Computed values

the study of a defect in DD-RSH-CAM (on r2SCAN+rVV10's structures) gives interstitial hydrogen in monoclinic Rb3BS3 (P2_1/c) an acceptor charge transition level (CTL) of the defect above EV in DD-RSH-CAM of 2.52 eV, a deepest defect level from the nearest band edge (DD-RSH-CAM) of 2.52 eV and an interstitial H donor level below the CBM (DD-RSH-CAM) of 2.64 eV.